Simulation summary

| compound | case | theory | remark | result |
|---|---|---|---|---|
| gas-phase reaction GeMe3(OAc) → GeMe3 + OAc | - | a collision-limit estimate on CCSD(T)//PBE0-D3(BJ) | not checked against measurements; the program warned about an electronic state | common logarithm of an upper bound on the high-pressure-limit rate constant in s⁻¹ at 200 °C -29.2; common logarithm of an upper bound on the high-pressure-limit rate constant in s⁻¹ at 300 °C -20.8; common logarithm of an upper bound on the high-pressure-limit rate constant in s⁻¹ at 400 °C -14.8 |
| SiO2/4H-SiC(11-20) interface with one nearby Si atom replaced by C | layer: amorphous SiO2, distance from interface 2: 2.1 Å, bonded atoms: 4 O | r2SCAN | one site in one model; includes a wider rearrangement of the stack; involves a charge that breaks a bond of the interface's own; the same calculation in HSE06 missed its lab check | effective Hubbard correlation energy U of the defect at charge 0 0.26 eV |